DFT results

hexagonal Lu6WBi2 in P-62m | r2SCAN | energy of the cheapest swap of two unlike atoms 2.68 eV
SiTeS in P21/c | HSE06 | calculated least direct gap 2.75 eV | calculated band gap with spin-orbit coupling 2.64 eV